Computed values

Crystal  Space group  Case  Method  Remark  E_form [eV/atom]  lab value
Mn2NiO8  P-3  -  rVV10  -  -1.29  -
D019 Rh3Mo  -  -  HSE06  doubtful: it includes the strain energy of another functional's geometry  -0.31  -
sodium lithium zinc oxide NaLiZnO2  C2/m, no. 12  -  MACE-MPA-0+D3(BJ) (machine-learned potential)  doubtful: it relaxed to a cell whose proportions differ from the given one's by over 8%  -1.72  -
La4H3FCl8  Imm2, no. 44  -  rVV10  -  -2.31  -
Pt2HfS2Se4  C2/m, no. 12  -  rVV10  -  -0.73  -
V7Cr  I4/mmm  -  HSE06  doubtful: it includes the strain energy of another functional's geometry  0.12  -
ordered Zr0.5Ti1.5B  Cm, no. 8  -  rSCAN  doubtful: it includes the strain energy of another functional's geometry  -0.52  -
barium nickel silicide BaNiSi  Cmce, no. 64  -  r2SCAN  -  -0.53  -
gallium aluminum arsenide GaAl2As3  Pmn21, no. 31  -  HSE06  -  -0.57  -
Pt-Mg-Ga compound Pt4Mg5Ga  C2/m, no. 12  -  SG4  doubtful: it includes the strain energy of another functional's geometry  -0.61  -
Ag3Sc3Te2Se4  C2/m, no. 12  -  SCAN+rVV10  -  -1.10  -
NbTaCs6Po8  P-43m, no. 215  -  r2SCAN  -  -0.79  -
ordered Cd0.5Zn0.5S  Pmc21, no. 26  -  r2SCAN  -  -0.90  -
platinum silver boride Pt2AgB  R3m, no. 160  -  r2SCAN  -  -0.12  -
platinum nickel silicide Pt2NiSi4  R-3m, no. 166  -  r2SCAN+rVV10  -  -0.47  -
Mg2Hg2ZnCd3S8  Pm  -  MACE-MPA-0 (machine-learned potential)  -  -0.72  -
hafnium titanium carbide HfTi2C2  R-3m, no. 166  -  SOGGA  doubtful: it includes the strain energy of another functional's geometry  -0.78  -
indium niobium oxide InNbO3  R-3, no. 148  2D sheet, 1 ML  mBEEF  doubtful: it includes the strain energy of another functional's geometry  -2.32  -
keatite (silica)  P43212, no. 96  -  r2SCAN  -  -3.01  SiO2 (low quartz (α-quartz), P3121): formation enthalpy -910.9 kJ/mol (298 K)
V-Pd-Au compound VPd2Au2  I4/mmm, no. 139  -  MS-B86bl  doubtful: it includes the strain energy of another functional's geometry  -0.18  -
tantalum titanium phosphide TaTiP2  Pc, no. 7  -  PBEsol  -  -1.06  -
Mg-Au-Cu compound MgAuCu2  I4/mmm, no. 139  -  r2SCAN-L  doubtful: it includes the strain energy of another functional's geometry  -0.19  -
SrAuSbTe3  P21/m  -  MACE-MPA-0 (machine-learned potential)  -  -0.62  -
ScTa3Nb5  Imm2  -  r2SCAN  -  0.08  -